Simulation summary

compound  symmetry  case  theory  remark  defect formation energy with E_F halfway between the VBM and CBM [eV]
monoclinic gallium sesquioxide  -  Ga self-interstitial (Ga_i), growth conditions most conducive to defect formation  r²SCAN with HSE06 band edges  -  0.30
BeZn2O3  Imm2  vanadium at the Zn position, growth conditions most conducive to defect formation  r²SCAN with HSE06 band edges  further charges may be stable  -0.04
GaBa2GeN  P21/m  O at the N position (O_N), growth conditions most conducive to defect formation  r²SCAN+rVV10 with HSE06 band edges  further charges may be stable  0.29
Hf3GeO8  I-42m  Nb on Hf's site, site 4d at 0 0.5 0.25, in the growth that favours it most  r²SCAN with HSE06 band edges  further charges may be stable  -0.13
MoNb2O8  P1  Cl at the O position (Cl_O), 1a site (1.0, 0.55, 0.0), most favorable growth conditions for the defect  r²SCAN with HSE06 band edges  further charges may be stable  0.66
fluoborite (Mg3BO3F3)  -  antisite F on the O sublattice (F_O), growth conditions most conducive to defect formation  r²SCAN with HSE06 band edges  -  0.81
Ti4Ag2O9  C2/m  antisite Ag on the Ti sublattice (Ag_Ti), Wyckoff 4i, x = 0.3, y = 0, z = 0.61, at equilibrium with the decomposition phases  r²SCAN with HSE06 band edges  further charges may be stable  -0.86
barium zinc diphosphate  P-1  Ba self-interstitial (Ba_i), growth conditions most conducive to defect formation  r²SCAN with HSE06 band edges  further charges may be stable  5.29